Calculated properties

Within DFT (r2SCAN), Cd5ZnS6 [P3m1, trigonal] (remark: without LO-TO splitting) is found to have a highest zone-center phonon of 326 cm-1.
Within DFT (r2SCAN), RuRh [Pmma, orthorhombic] is found to have a theoretical band gap of 0.00 eV.
Zr5Hg [P4/mmm, tetragonal] was studied in DFT (r2SCAN), where its density of states within about 0.2 eV of the Fermi level equals 1.125 states/eV per atom.
Within PET-OMat-S (machine-learned potential), AgAlS2 (silver aluminum disulfide) [P-4m2, tetragonal] is found to have a formation energy of -0.74 eV/atom.
CoSn2I6 [C2/m, monoclinic] was studied in hybrid DFT (HSE06), where its magnetic moment equals 0.33 μB/atom.
TaWNb2C4 [Pmm2, orthorhombic] was studied in rev-vdW-DF2, where its density of states within about 0.2 eV of the Fermi level equals 0.663 states/eV per atom.
Cd2SrAs2 [P-3m1] was studied in hybrid DFT (HSE06), where its formation energy equals -0.75 eV/atom.
Within DFT-PBEsol, Cd4ZnSTe4 [R3m] (-1.5% biaxial strain in the (11-20) plane, other dimensions held) is found to have a lowest optical phonon at the zone centre (negative if imaginary) of 20.00 cm⁻¹.
Bi2H2ClI3 [P3m1, trigonal] was studied in DFT (LDA), where its theoretical band gap equals 0.63 eV.
Ta3Ir5 [Amm2, orthorhombic] was studied in DFT-PBEsol, where its lowest optical phonon at the zone centre (negative if imaginary) equals 86.52 cm⁻¹.
Within AM05, PtPdNi2Si2 [P3m1] (remark: doubtful: it relaxed to a cell whose proportions differ from the given one's by over 8%) is found to have a volume of 12.7 Å³/atom.
Within DFT (LDA), Cu2CdGeSSe3 [Cm] is found to have a formation energy of -0.29 eV/atom.